Calculated properties

At the harmonic transition-state theory on RPBE//rev-vdW-DF2 level, surface decomposition of SiCl₂I₂* to SiCl₂I* + I* on the Si termination of NbSi₂(101̄2) (remark: the saddle is mainly another motion than the bond's breaking; the reactant is unbound in this method, so this means little) shows a log10 of the forward rate constant in s⁻¹ (200 °C) of 9.9, a log10 of the forward rate constant in s⁻¹ (300 °C) of 10.3 and a log10 of the forward rate constant in s⁻¹ (400 °C) of 10.6.
According to harmonic transition-state theory on rev-vdW-DF2, Al–amidinate bond cleavage on Al/Co-terminated CoAl(110) (Al(iPr-amd)Cl₂* → AlCl₂* + iPr-amd*) (iPr-amd: N,N'-diisopropylacetamidinate) (remark: this method missed its lab check on barriers; the program warned about an electronic state) has a log10 of the forward rate constant in s⁻¹ (200 °C) of 11.8, a log10 of the forward rate constant in s⁻¹ (300 °C) of 12.0 and a log10 of the forward rate constant in s⁻¹ (400 °C) of 12.1.
At the harmonic transition-state theory on optB88-vdW//rev-vdW-DF2 level, the reaction Al(Me-amd)(CH3)2* → Al(CH3)2* + Me-amd* on Ru(0001) (Me-amd: N,N'-dimethylacetamidinate) (remark: the same calculation in rev-vdW-DF2 missed its lab check on barriers; a bond is so stretched that an adsorbate may be little more than its pieces) shows a log10 of the forward rate constant in s⁻¹ (200 °C) of 10.4, a log10 of the forward rate constant in s⁻¹ (300 °C) of 11.0 and a log10 of the forward rate constant in s⁻¹ (400 °C) of 11.4.
According to harmonic transition-state theory on rev-vdW-DF2, H₂_ads + F_ads -> HF_ads + H_ads on RuAl(100) (Al-terminated) (remark: this method missed its lab check on barriers) has a log10 of the forward rate constant in s⁻¹ (200 °C, per site at unit coverages) of -6.1, a log10 of the forward rate constant in s⁻¹ (300 °C, per site at unit coverages) of -3.1 and a log10 of the forward rate constant in s⁻¹ (400 °C, per site at unit coverages) of -1.2.